Formula	Symmetry	Functional	Result	expt.
ordered Mg0.5Hg0.5SeO3	P21/c	r2SCAN meta-GGA	mass per unit volume 5.74 g/cm3; E_coh 3.67 eV per atom	-
MgHf2O5	Cmcm	DFT (PBE)	mass per unit volume 7.05 g/cm3; decomposition energy (negative if stable) 8 meV atom⁻¹; E_coh 7.00 eV per atom	-
RbAuBr3	C2/m	HSE06 hybrid DFT	computed bandgap energy 1.10 eV	-
sodium metazirconate (Na2ZrO3)	C2/m	r2SCAN+rVV10	mass per unit volume 4.18 g/cm3; decomposition energy (negative if stable) -173 meV atom⁻¹; E_coh 5.65 eV per atom	Na2ZrO3 (hexagonal): density = 4 g/cm³
MnP4	C2/c	r2SCAN meta-GGA	mass per unit volume 3.98 g/cm3; decomposition energy (negative if stable) 23 meV atom⁻¹; E_coh 3.68 eV per atom; N(EF) 0.02 per eV per atom	MnP4 (monoclinic 8-layer (8L), C2/c): density = 4.082 g/cm³ (298 K, X-ray density)
NiTiO3	R3c	r2SCAN meta-GGA	computed bandgap energy 2.23 eV	-
Fe4Co3As	Im-3m	r2SCAN meta-GGA	volume 11.8 A^3/atom	-
cesium tetrachloroferrate(III) (CsFeCl4)	C2/m	r2SCAN+U+rVV10	maximum local magnetic moment 3.93 μ_B; saturation magnetic polarisation Js 0.00 T; ferromagnetic stabilization energy relative to the lowest competing magnetic order -102 meV per magnetic atom	-
Lu2Ni2Ge	Immm	r2SCAN meta-GGA	elastic shear modulus 44 GPa; Young's modulus 118 GPa	-
NaRhPtB2	Fdd2	DFT (PBE)	volume 14.4 A^3/atom	-
La4O4(O2)F2	Cmm2	r2SCAN meta-GGA	formation energy from the elements -3.55 eV per atom	-
Ba3Rh9Zn2In4	Cmmm	r2SCAN meta-GGA	formation energy from the elements -0.41 eV per atom	-